Simulation summary

compound  symmetry  functional  average Ti-site bond length (10 nearest neighbors) [Å]
monoclinic TiPt$_2$IrSi$_4$  Pm  PBE  2.712